Computed values

formula & space group & case & functional & remark & result \\
\hline
Mg$_{4}$In$_{2}$N & #141 & - & DFT (r2SCAN) & - & rms displacement of Mg along c at 298 K 0.100 angstrom; rms displacement of Mg perpendicular to c at 298 K 0.103 angstrom; rms displacement of In along c at 298 K 0.089 angstrom; rms displacement of In perpendicular to c at 298 K 0.090 angstrom; rms displacement of N along c at 298 K 0.081 angstrom; rms displacement of N perpendicular to c at 298 K 0.083 angstrom \\
TiTaC$_{2}$ & #123 & - & DFT (r2SCAN) & - & percent change in lattice parameter a per 1% change in volume 0.34; percent change in lattice parameter c per 1% change in volume 0.33 \\
NiCo$_{5}$O$_{12}$ & #2 & - & r²SCAN+U+rVV10 & - & mean phonon frequency ⟨ω⟩ for Ni atoms 373 1/cm; mean phonon frequency ⟨ω⟩ for Co atoms 350 1/cm; mean phonon frequency ⟨ω⟩ for O atoms 513 1/cm \\
K$_{2}$Mg(H$_{2}$P$_{2}$O$_{7}$)$_{2}$·2H$_{2}$O & #2 & - & DFT (r2SCAN) & - & constant-volume specific heat (Cv, 298 K) 0.862 J/(g K) \\
SrCuO2(O2) & P-1 & - & r²SCAN and HSE06 & - & highest polar longitudinal optical phonon frequency 1137 1/cm \\
hexagonal Li2O2 & P63/mmc & at 300 K & DFT (r2SCAN) & - & phonon thermal conductivity along the a axis 7.3 W m⁻¹ K⁻¹; LTC along the b-axis 7.3 W m⁻¹ K⁻¹; κ$_{L}$ along c 5.7 W m⁻¹ K⁻¹ \\
PdSe$_{6}$Br$_{2}$ & #2 & - & r²SCAN+SOC & The undoped crystal's own electrons and holes change the coefficient by 10 μV/K or more up to 10¹⁹ per cm³ at 900 K, and the second set's often at heavier doping and lower temperature too. Those values hang on the gap, and on giving electrons and holes the same relaxation time. r2SCAN usually makes a gap too narrow. HSE06 gives these bands a gap of 1.60 eV & intrinsic conductivity per unit relaxation time (σ/τ) along the best-conducting principal axis at T = 600 K 0.0027 ×10¹⁸ per Ω m s; intrinsic conductivity per unit relaxation time (σ/τ) along the best-conducting principal axis at T = 900 K 0.086 ×10¹⁸ per Ω m s; undoped σ/τ along the second-best conducting axis at 600 K 0.0010 ×10¹⁸ per Ω m s; undoped σ/τ along the second-best conducting axis at 900 K 0.034 ×10¹⁸ per Ω m s; σ/τ (no doping, third principal direction, T = 600 K) 0.00086 ×10¹⁸ per Ω m s; σ/τ (no doping, third principal direction, T = 900 K) 0.028 ×10¹⁸ per Ω m s \\
SrP & #189 & - & r²SCAN+rVV10 and r²SCAN & signs depend on the cell's orientation & piezoelectric stress coefficient e$_{11}$ -0.10 C/m2 \\
tetragonal chalcocite (Cu$_{2}$S) & - & - & r²SCAN+SOC & The undoped crystal's own electrons and holes change the coefficient by 10 μV/K or more up to 10¹⁹ per cm³ at 900 K, and the second set's often at heavier doping and lower temperature too. Those values, of which some even have their sign reversed, hang on the gap, and on giving electrons and holes the same relaxation time. r2SCAN usually makes a gap too narrow. HSE06 gives these bands a gap of 1.73 eV & intrinsic carrier concentration at 600 K 1.9e+16 cm⁻³; intrinsic carrier concentration at 900 K 6.5e+17 cm⁻³ \\
Gd$_{2}$IrO$_{6}$ & #19 & - & DFT (r2SCAN) & - & ω$_{max}$ 751 1/cm; ω$_{LO}$,max at Γ 751 1/cm; ⟨ω$_{ph}$⟩ 334 1/cm; Debye temp. (from avg. phonon frequency) 642 K; largest phonon band gap 27 1/cm; vibrational zero-point energy 62.2 meV/atom \\
CaP$_{3}$ & #2 & CB electrons & HSE06+SOC & - & absolute Seebeck coefficient S(T = 600 K) at doping level N = 1e+18 cm⁻³ -252 uV/K; absolute Seebeck coefficient S(T = 600 K) at doping level N = 1e+19 cm⁻³ -193 uV/K; absolute Seebeck coefficient S(T = 600 K) at doping level N = 1e+20 cm⁻³ -69 uV/K \\
CaFeTeO6 & P312 & - & r²SCAN+U & without LO-TO splitting & ω$_{max}$(Γ) 695 1/cm \\
Zn$_{2}$GaO$_{2}$N & #36 & - & DFT (r2SCAN) & - & percent change in lattice parameter a per 1% change in volume 0.35; percent change in lattice parameter b per 1% change in volume 0.33; percent change in lattice parameter c per 1% change in volume 0.32 \\
Pt$_{5}$AgSi & #123 & - & PBEsol+SOC & - & phonon energy at which the cumulative resistivity at 77 K reaches 50% of its total 10 meV \\
Cd$_{3}$BeTe$_{4}$ & #121 & - & r²SCAN+SOC & - & thermopower of the undoped material at 900 K assuming DOS-proportional scattering -812 uV/K \\
CsDyCdTe3 & Cmcm & - & r²SCAN+rVV10 & without LO-TO splitting & ω$_{max}$(Γ) 169 1/cm \\